Computed values

B2 BaO; r2SCAN (remark: doubtful); hole effective mass (harmonic mean over directions) 0.939 m_0
Gd3OZr (P-4m2); PBEsol; net magnetic moment μ 0.00 μB/atom
H4In4KRb3Sb4 (R3m); PET-OMAD-S (machine-learned potential); volume 29.4 Å^3/atom
PMCA Ag2S4SnZn, P-42m ordering, 67% unlike pairs; PBEsol; volume 22.2 Å^3/atom